First-principles data

Crystal, Space group, System, Functional, Remark, Result
TlCoF6, R-3, "Ge substituting for Tl, 1 in 4", PBEsol, -, electronic density of states near the Fermi level (within about 0.4 eV) 0.451 states/eV per atom; spin polarisation in the vicinity of the Fermi level -91.09 %; total magnetic moment per cell 15 Bohr magnetons; largest single-site spin moment (m_max) 3.014 Bohr magnetons
Au₂Ni₃Zn₃, P4̄m2, "Li atom occupying an Au lattice site (Li_Au) (next to 4 Ni and 8 Zn), 25% Li doping", SCAN, "doubtful: the k-mesh, or the interpolation on it, may be too coarse", electronic density of states near the Fermi level (within about 0.4 eV) 0.497 states/eV per atom
IrLaO₄, P2₁/c, -, N12, -, electronic density of states near the Fermi level (within about 0.4 eV) 0.684 states/eV per atom
NbMo3, Immm, -, PBEsol, -, electronic density of states near the Fermi level (within about 0.4 eV) 0.529 states/eV per atom
FS₂SnSr, P4/nmm, "neutral S antisite on the Sn site (S_Sn), supercell size: 40 atoms", PBEsol+D3(BJ), -, electronic density of states near the Fermi level (within about 0.4 eV) 0.232 states/eV per atom
MnZn₄Zr, F4̄3m, -, r²SCAN+rVV10, -, electronic density of states near the Fermi level (within about 0.4 eV) 0.514 states/eV per atom; spin polarisation in the vicinity of the Fermi level -42.40 %; largest single-site spin moment (m_max) 3.414 Bohr magnetons
MoIr2Al, P4/mmm, -, r²SCAN+SOC, -, electronic density of states near the Fermi level (within about 0.4 eV) 0.344 states/eV per atom
Co₇Ni₅, Pmm2, "neutral Co monovacancy (V_Co) (site 2 of 5), supercell size: 36 atoms", HSE06, -, electronic density of states near the Fermi level (within about 0.4 eV) 0.295 states/eV per atom; spin polarisation in the vicinity of the Fermi level -22.91 %; total magnetic moment per cell 51.59 Bohr magnetons; largest single-site spin moment (m_max) 2.201 Bohr magnetons
NbW3Se6Te2, P3m1, "As substituting for Te (site 1 of 2), 1 in 6", HSE06, -, electronic density of states near the Fermi level (within about 0.4 eV) 0.317 states/eV per atom
AgCu₇, P2/m, -, HSE06, -, electronic density of states near the Fermi level (within about 0.4 eV) 0.224 states/eV per atom
Ge₂La₂Mg, P4/mbm, "neutral Ge antisite on the Mg site (Ge_Mg), supercell size: 30 atoms", r2SCAN, -, electronic density of states near the Fermi level (within about 0.4 eV) 0.351 states/eV per atom
CrNb₂W₂, C2/m, -, PBEsol, -, electronic density of states near the Fermi level (within about 0.4 eV) 0.616 states/eV per atom; excess enthalpy over a mechanical mixture of C2/m Cr₃W₂ and C2/m Nb₃W₂ 24.07 meV per atom
ordered Hf₀.₅Ti₀.₅V₄Si₃, C2, "neutral Si monovacancy (v_Si) (10-fold site), supercell size: 32 atoms", r²SCAN+D3(BJ)-ATM, -, electronic density of states near the Fermi level (within about 0.4 eV) 0.778 states/eV per atom
Au₃Ga₆Sr₂, P6̄2m, -, AM05, -, electronic density of states near the Fermi level (within about 0.4 eV) 0.393 states/eV per atom
AlNi₂V, Fm3̄m, "Hg atom occupying an Al lattice site (Hg_Al), 1 in every 8 substituted", GAM, -, electronic density of states near the Fermi level (within about 0.4 eV) 1.139 states/eV per atom
Pd3In2S2, R-3m, "Se substituting for S, 1 in 8", r²SCAN+rVV10, -, electronic density of states near the Fermi level (within about 0.4 eV) 0.410 states/eV per atom
Mg3Y2Cu, R-3m, "neutral Y vacancy, 24-atom cell", r²SCAN+D3(BJ)+SOC, -, electronic density of states near the Fermi level (within about 0.4 eV) 0.804 states/eV per atom
ordered Zr₀.₅Ti₀.₅CoGe, Cm, -, HSE06, -, electronic density of states near the Fermi level (within about 0.4 eV) 0.407 states/eV per atom; excess enthalpy over a mechanical mixture of P63mc TiCoGe and P63mc ZrCoGe -18.53 meV per atom
Y2BiO2, I4/mmm, -, LDA, -, electronic density of states near the Fermi level (within about 0.4 eV) 0.119 states/eV per atom
C₄MoTaZr₂, P1, "Nb atom occupying a Ta lattice site (Nb_Ta), 1 in every 4 substituted", HSE03+SOC, "doubtful: the cells may differ in a second way, such as a distortion that only some of them made, so their differences needn't come from the stated change", electronic density of states near the Fermi level (within about 0.4 eV) 0.277 states/eV per atom
La2BiO2, I4/mmm, "Na substituting for Bi, 1 in 5", HSE06, -, electronic density of states near the Fermi level (within about 0.4 eV) 0.165 states/eV per atom
P₂Ru₄Y, P4₂/mnm, "Os atom occupying a Ru lattice site (Os_Ru), 1 in every 16 substituted", HSE06, -, electronic density of states near the Fermi level (within about 0.4 eV) 0.509 states/eV per atom
CoIrW₂, P4/mmm, "neutral Co monovacancy (V_Co), supercell size: 32 atoms", HSE06, -, electronic density of states near the Fermi level (within about 0.4 eV) 0.418 states/eV per atom
HfPd₂Sr, P4/mmm, "neutral Pd monovacancy (V_Pd), supercell size: 32 atoms", PBEsol, -, electronic density of states near the Fermi level (within about 0.4 eV) 0.617 states/eV per atom
C₄GaTi₈, C2/m, "Mn atom occupying a Ti lattice site (Mn_Ti) (site 2 of 2), 1 in every 16 substituted", HSEsol+SOC, -, electronic density of states near the Fermi level (within about 0.4 eV) 0.407 states/eV per atom
In₅LaRh₆, Cmmm, "neutral In monovacancy (V_In) (site 3 of 3), supercell size: 36 atoms", PBEsol, -, electronic density of states near the Fermi level (within about 0.4 eV) 0.380 states/eV per atom
Ga₂MnNi₃V₂, Pn3̄m, -, r2SCAN, -, electronic density of states near the Fermi level (within about 0.4 eV) 0.775 states/eV per atom
CInZr₂, R3̄m, -, HSE06, -, electronic density of states near the Fermi level (within about 0.4 eV) 0.258 states/eV per atom
GaSiTi₆, P6̄m2, "Ge atom occupying a Si lattice site (Ge_Si), 1 in every 6 substituted", PBEsol, -, electronic density of states near the Fermi level (within about 0.4 eV) 0.978 states/eV per atom
MoTa₄V, I4/mmm, -, r2SCAN, -, electronic density of states near the Fermi level (within about 0.4 eV) 1.199 states/eV per atom; Voigt–Reuss–Hill shear modulus 61.43 GPa; Hill-averaged Young's modulus 167.9 GPa; excess enthalpy over a mechanical mixture of P4/mmm Ta₂Mo and P4/mmm Ta₂V 3.201 meV per atom; Poisson's ratio (Hill) 0.366; longitudinal wave velocity of the polycrystalline aggregate 4.511 km/s
NiAs-type TiSe, P63/mmc, "Li substituting for Ti, 1 in 18", PBEsol, -, electronic density of states near the Fermi level (within about 0.4 eV) 0.668 states/eV per atom
CoMo₂NiSi₂, R3m, -, vdW-DF2, -, electronic density of states near the Fermi level (within about 0.4 eV) 1.076 states/eV per atom